At the DFT-r2SCAN level, HfZrN2 [Pmmn] (+2% biaxial strain in the (001) plane, other dimensions held) (remark: doubtful) shows a strain energy Es of 18.28 meV/atom.

According to r²SCAN+rVV10, HgAs₂O₆ [No. 162] ((0001) plane strained biaxially by +2.25%) has a strain energy Es of 13.56 meV/atom and a half-trace of the in-plane stress tensor (compression negative) of 8.546 GPa.

According to MACE-MPA-0 (machine-learned potential), Nb4VC5 [R-3m] (+2% biaxial strain in the (11-20) plane) has a strain energy Es of 15.32 meV/atom and a half-trace of the in-plane stress tensor (compression negative) of 10.86 GPa.

At the PET-MAD-S 1.6 (machine-learned potential) level, Tl₂TeCl₆ [No. 225] (uniaxial [001] strain of +1%) shows a strain energy Es of 0.149 meV/atom and an applied uniaxial stress (σ > 0 for tension) of 0.170 GPa.

According to PET-OMat-S (machine-learned potential), Fe [No. 139] ((100) in-plane biaxial strain of -3%, no out-of-plane cell relaxation) (remark: doubtful) has a strain energy Es of 31.86 meV/atom and a half-trace of the in-plane stress tensor (compression negative) of -19.64 GPa.

According to PET-OMAD-S (machine-learned potential), a nanosheet of GaSe (+1.5% uniaxial strain along the shortest lattice vector) has a strain energy Es of 1.297 meV/atom and a σ2D (uniaxial, tensile positive) of 0.913 N/m.

At the MACE-MPA-0 (machine-learned potential) level, baddeleyite-type NbNO [No. 14] ((001) plane strained biaxially by -1.5%) shows a strain energy Es of 6.261 meV/atom and a half-trace of the in-plane stress tensor (compression negative) of -6.153 GPa.

At the MACE-MPA-0+D3(BJ) (machine-learned potential) level, zinc-blende CdTe [F-43m] (-1% uniaxial strain along [111]) shows a strain energy Es of 0.494 meV/atom and an applied uniaxial stress (σ > 0 for tension) of -0.447 GPa.

According to DFT-PBEsol, ScCu₂InO₄ [No. 164] ((0001) plane strained biaxially by +1.5%) has a strain energy Es of 2.750 meV/atom.

According to DFT (LDA), WMoS₂Te₂ [No. 187] (uniaxial [0001] strain of -1%) has a strain energy Es of 0.443 meV/atom and an applied uniaxial stress (σ > 0 for tension) of -0.629 GPa.

According to DFT-PBEsol, SiGe₃ [No. 156] ((0001) plane strained biaxially by +2%) has a strain energy Es of 9.295 meV/atom and a half-trace of the in-plane stress tensor (compression negative) of 3.271 GPa.

At the CHGNet 0.3.0 (machine-learned potential) level, FePt3 [P4/mmm] (+2.25% biaxial strain in the (001) plane) shows a strain energy Es of 5.077 meV/atom and a half-trace of the in-plane stress tensor (compression negative) of 2.172 GPa.